Relaxed structures from a DFT study of these cases:
- WCl5 adsorbed on a full inhibitor layer of butanethiol (bound by BuSH → C4H9S* + ½ H2; 6.1 per nm²) on bare W(110)
- the reaction [C4H9S]* + WCl5 → Cl* + [C4H9S]WCl4 at a full inhibitor layer of butanethiol (bound by BuSH → C4H9S* + ½ H2; 6.1 per nm²) on bare W(110)
- the reaction WCl5 → WCl4* + Cl* at a full inhibitor layer of butanethiol (bound by BuSH → C4H9S* + ½ H2; 6.1 per nm²) on bare W(110)
- WCl5 adsorbed on a full inhibitor layer of butanethiol (bound by BuSH → C4H9S* + ½ H2; 6.1 per nm²), less one molecule per cell, on bare W(110)
- the reaction [C4H9S]* + WCl5 → Cl* + [C4H9S]WCl4* at a full inhibitor layer of butanethiol (bound by BuSH → C4H9S* + ½ H2; 6.1 per nm²), less one molecule per cell, on bare W(110)
- the reaction WCl5 → WCl5* (between the inhibitors) at a full inhibitor layer of butanethiol (bound by BuSH → C4H9S* + ½ H2; 6.1 per nm²), less one molecule per cell, on bare W(110)

They can include metastable forms and reference structures, such as a clean host or a free molecule. Learned potentials proposed many of the starting structures, and made any amorphous part.

A slab (C32Cl5H72S8W85, net moment 0.6 μB), relaxed in r2SCAN+rVV10 with the first 42 atoms held:
202
Lattice="12.9382 0 0 -5.9863 11.47 0 0 0 30" pbc="T T F"
W 3.862 0.273 6
W 11.586 0.819 6
W 6.373 1.365 6
W 1.159 1.912 6
W 8.883 2.458 6
W 3.669 3.004 6
W -1.545 3.55 6
W 6.179 4.096 6
W 0.965 4.643 6
W 8.69 5.189 6
W 3.476 5.735 6
W -1.738 6.281 6
W 5.986 6.827 6
W 0.772 7.374 6
W 8.497 7.92 6
W 3.283 8.466 6
W -1.931 9.012 6
W 5.793 9.558 6
W 0.579 10.104 6
W -4.635 10.651 6
W 3.09 11.197 6
W 0 0 8.235
W 7.724 0.546 8.235
W 2.51 1.092 8.235
W 10.235 1.639 8.235
W 5.021 2.185 8.235
W -0.193 2.731 8.235
W 7.531 3.277 8.235
W 2.317 3.823 8.235
W 10.042 4.37 8.235
W 4.828 4.916 8.235
W -0.386 5.462 8.235
W 7.338 6.008 8.235
W 2.124 6.554 8.235
W -3.09 7.101 8.235
W 4.635 7.647 8.235
W -0.579 8.193 8.235
W 7.145 8.739 8.235
W 1.931 9.285 8.235
W -3.283 9.832 8.235
W 4.441 10.378 8.235
W -0.772 10.924 8.235
W 6.373 1.363 10.44
W -1.755 6.288 10.442
W 8.495 7.921 10.426
W -1.933 9.009 10.442
W 3.864 0.27 10.459
W 11.574 0.82 10.516
W 1.146 1.899 10.494
W 8.865 2.45 10.477
W 3.68 2.995 10.45
W -1.552 3.538 10.465
W 6.17 4.09 10.462
W 0.974 4.651 10.479
W 8.679 5.174 10.456
W 3.478 5.726 10.519
W 5.975 6.809 10.488
W 0.769 7.373 10.5
W 3.284 8.444 10.52
W 5.803 9.577 10.454
W 0.573 10.098 10.48
W -4.629 10.664 10.457
W 3.09 11.196 10.469
W 7.221 8.801 12.534
W 2.536 1.073 12.637
W 5.02 2.188 12.613
W 2.291 3.711 12.649
W -0.493 5.391 12.591
W 7.32 5.99 12.623
W -3.092 7.113 12.613
W 1.97 9.339 12.65
W -3.255 9.816 12.636
W -0.749 10.882 12.643
W 7.723 0.601 12.701
W 10.201 1.568 12.711
W -0.198 2.795 12.676
W 7.528 3.288 12.681
W 10.005 4.383 12.656
W 4.793 4.85 12.726
W 4.743 7.636 12.705
W -0.619 8.17 12.717
W 4.463 10.301 12.74
W 2.055 6.457 12.83
W -5.962 11.463 12.805
S 6.649 7.491 14.421
S 11.85 1.623 14.504
S 1.006 4.801 14.461
Cl 1.083 8.061 14.472
S -4.224 11.059 14.532
S 4.196 3.294 14.622
Cl 3.806 6.463 14.583
S 8.818 3.72 14.701
S -1.831 7.078 14.656
S 0.514 11.203 14.721
W 2.89 10.899 14.804
Cl 5.175 10.281 15.166
H 9.036 5.914 15.673
H 5.01 1.204 15.798
H -1.546 9.23 15.774
H 3.281 0.806 15.949
H 7.388 5.283 15.867
C 2.219 0.592 16.049
H 1.668 1.532 15.963
H -0.518 3.375 15.997
C 8.446 5.04 15.951
C -2.078 8.311 16.031
C 5.925 0.733 16.138
C -1.188 2.531 16.121
H 10.718 2.878 16.084
H 6.147 3.464 16.07
H 5.166 4.942 16.116
H -3.147 8.527 16.052
H 7.3 9.123 16.062
C 5.132 3.853 16.163
H 2.59 5.044 16.23
C 1.546 5.348 16.209
H 1.501 6.436 16.184
C 7.076 8.061 16.15
H 6.68 1.497 16.306
H 7.989 7.524 16.409
Cl 9.029 1.026 16.576
H 4.993 8.089 16.709
Cl 2.602 9.298 16.716
C 5.953 7.781 17.128
H 11.618 0.703 17.244
H 0.232 10.335 17.195
C 8.801 4.522 17.332
H -0.256 5.013 17.347
H 5.889 6.703 17.31
C -1.59 7.682 17.327
H -0.493 7.672 17.334
H -3.556 10.323 17.278
H -5.151 11.041 17.337
C -4.083 11.28 17.311
C 12.021 1.712 17.365
C 4.436 3.38 17.426
H 3.371 3.634 17.392
H 9.878 4.328 17.376
C 0.818 4.817 17.416
H -1.91 6.632 17.358
C -0.245 11.306 17.365
H 0.156 1.622 17.524
H 4.474 2.291 17.491
H 8.318 3.551 17.495
H 0.95 3.734 17.51
H -1.312 11.106 17.495
H 6.103 9.6 18.243
H 8.962 6.418 18.345
H 10.297 2.373 18.448
H 7.363 5.713 18.408
C 6.166 8.524 18.445
H 7.412 0.5 18.514
C 8.427 5.47 18.465
H -3.207 8.41 18.536
C 6.332 0.421 18.648
C 2.291 0.548 18.593
H 3.366 0.743 18.595
H 1.816 1.536 18.614
C 11.377 2.347 18.598
H 4.981 5.075 18.627
H 1.189 6.578 18.602
C -2.111 8.391 18.571
H -1.789 9.433 18.557
H -1.23 3.386 18.696
H 6.127 3.751 18.7
C 5.057 3.983 18.683
H 2.472 5.398 18.673
C 1.381 5.501 18.667
H 5.965 1.44 18.799
H 7.177 8.336 18.826
H 4.12 8.312 19.105
C 5.128 8.139 19.491
H 0.416 10.026 19.74
H 11.367 0.545 19.795
C 8.738 4.87 19.831
H 5.215 7.083 19.759
H -5.136 10.988 19.849
C -4.073 11.234 19.844
C 11.69 1.587 19.878
H 9.798 4.616 19.917
H -2.009 6.704 19.926
C -1.652 7.734 19.863
H -0.562 7.714 19.925
H -3.518 10.296 19.899
C 0.043 11.044 19.875
C 4.402 3.491 19.968
H 3.332 3.707 19.971
H 0.989 3.862 20.034
H 8.173 3.947 19.988
C 0.8 4.936 19.955
H -0.281 5.081 19.997
H -0.178 1.59 20.096
H 4.519 2.411 20.086
H -1.031 10.982 20.074
H 5.247 8.723 20.406
H 8.489 5.559 20.64
H 2.131 0.334 20.75
H 11.176 2.029 20.734
H -2.024 8.27 20.739
H 4.842 3.971 20.844
H 1.235 5.419 20.832
H 0.521 11.457 20.766

A slab (C28ClH63S7W84), relaxed in r2SCAN+rVV10 with the first 42 atoms held:
183
Lattice="12.9382 0 0 -5.9863 11.47 0 0 0 30" pbc="T T F"
W 3.862 0.273 6
W 11.586 0.819 6
W 6.373 1.365 6
W 1.159 1.912 6
W 8.883 2.458 6
W 3.669 3.004 6
W -1.545 3.55 6
W 6.179 4.096 6
W 0.965 4.643 6
W 8.69 5.189 6
W 3.476 5.735 6
W -1.738 6.281 6
W 5.986 6.827 6
W 0.772 7.374 6
W 8.497 7.92 6
W 3.283 8.466 6
W -1.931 9.012 6
W 5.793 9.558 6
W 0.579 10.104 6
W -4.635 10.651 6
W 3.09 11.197 6
W 0 0 8.235
W 7.724 0.546 8.235
W 2.51 1.092 8.235
W 10.235 1.639 8.235
W 5.021 2.185 8.235
W -0.193 2.731 8.235
W 7.531 3.277 8.235
W 2.317 3.823 8.235
W 10.042 4.37 8.235
W 4.828 4.916 8.235
W -0.386 5.462 8.235
W 7.338 6.008 8.235
W 2.124 6.554 8.235
W -3.09 7.101 8.235
W 4.635 7.647 8.235
W -0.579 8.193 8.235
W 7.145 8.739 8.235
W 1.931 9.285 8.235
W -3.283 9.832 8.235
W 4.441 10.378 8.235
W -0.772 10.924 8.235
W 8.872 2.471 10.449
W 3.707 3.004 10.449
W 8.696 5.181 10.445
W -1.761 6.294 10.43
W 3.878 0.274 10.471
W 11.594 0.83 10.481
W 6.395 1.362 10.455
W 1.148 1.898 10.51
W -1.528 3.541 10.481
W 6.17 4.092 10.495
W 0.97 4.642 10.473
W 3.476 5.731 10.491
W 5.974 6.814 10.477
W 0.774 7.373 10.493
W 8.474 7.929 10.46
W 3.242 8.459 10.455
W -1.935 9.003 10.462
W 5.786 9.566 10.496
W 0.569 10.103 10.47
W -4.633 10.641 10.477
W 3.084 11.189 10.467
W 7.746 0.515 12.614
W 10.237 1.596 12.582
W 2.364 3.797 12.586
W 10.045 4.393 12.648
W -0.46 5.466 12.575
W 7.368 5.995 12.592
W 4.601 7.628 12.603
W -3.314 9.825 12.625
W 4.408 10.305 12.639
W -0.753 10.944 12.599
W 2.552 1.139 12.651
W 5.035 2.194 12.702
W 7.597 3.242 12.69
W 2.077 6.542 12.742
W -3.091 7.1 12.663
W -0.624 8.231 12.667
W 7.117 8.698 12.708
W 1.915 9.29 12.694
W -0.159 2.816 12.791
W 4.876 4.881 12.794
W 6.936 11.408 12.79
S 0.99 4.697 14.324
S 11.73 1.322 14.403
S 6.091 7.095 14.38
S -4.185 11.172 14.422
S 8.964 3.641 14.739
S -1.691 7.222 14.672
S 4.448 3.329 14.784
Cl 1.87 8.034 14.841
H 8.867 5.981 15.376
H -1.885 9.458 15.606
H 9.253 0.43 15.674
H 6.687 2.988 15.662
H 4.462 10.626 15.794
C 8.543 5.057 15.862
H 7.457 5.078 15.951
C -2.067 8.456 16.003
C 5.72 3.18 16.125
H 5.894 8.684 16.135
C 1.893 0.125 16.217
C 11.201 1.139 16.165
C 1.131 4.925 16.159
C 5.99 7.597 16.177
H -3.136 8.344 16.205
C 10.114 0.093 16.264
H 1.503 1.144 16.29
H 0.867 5.973 16.321
H 3.897 7.208 16.279
H 2.962 0.149 16.445
H 10.833 2.131 16.437
H 2.19 4.767 16.38
H -0.805 4.1 16.508
H 5.349 1.114 16.569
H 6.947 7.328 16.629
H 0.504 2.948 16.691
H 5.754 4.138 16.651
H 12.088 0.901 16.754
H 4.888 5.854 16.77
C 4.799 6.943 16.839
H 7.047 10.548 16.751
C 0.212 3.983 16.899
H -4.433 9.607 16.941
H -0.171 8.317 16.994
C 5.351 2.077 17.097
H 10.291 4.932 17.093
C -4.849 10.608 17.082
C 9.203 4.877 17.215
C -1.23 8.153 17.231
H 2.749 9.399 17.239
H 1.649 10.765 17.243
H 4.332 2.235 17.475
H -1.331 7.089 17.484
H 8.978 3.877 17.61
C 3.699 11.292 17.701
H 8.948 6.928 17.814
C 2.516 10.335 17.752
H 7.334 1.822 17.877
H 9.425 0.768 18.191
C 8.754 5.929 18.225
H -1.576 10.056 18.165
C 6.332 2.034 18.267
C 4.634 7.348 18.301
H 4.544 10.88 18.268
C 0.227 4.233 18.405
H 7.667 5.856 18.357
H 2.499 6.981 18.366
H 4.557 8.439 18.367
C -1.624 8.996 18.438
H -0.042 5.279 18.596
C -4.79 10.976 18.561
H 0.733 0.488 18.71
H 6.387 3.032 18.721
H -2.671 8.794 18.695
H -1.747 3.419 18.791
H 1.249 4.108 18.785
H 2.23 10.103 18.779
H 5.935 0.004 18.906
H 3.477 5.615 18.899
C 3.4 6.705 18.921
H 5.529 7.07 18.871
H -3.743 11.084 18.864
H -0.441 2.263 19.024
C -0.724 3.31 19.156
H 6.405 9.834 19.161
C 5.956 1.01 19.327
H 7.922 8.955 19.312
H 0.31 8.918 19.408
C 7.457 9.938 19.434
H -2.41 5.875 19.465
C 9.445 5.791 19.574
C -0.739 8.729 19.647
H 4.964 1.221 19.737
H 9.233 4.818 20.025
H 3.26 7.012 19.959
H -0.82 7.688 19.968
H 6.667 1.007 20.156
H -0.727 3.522 20.227
H 9.119 6.564 20.275
H -1.008 9.362 20.496
H 7.505 10.203 20.492
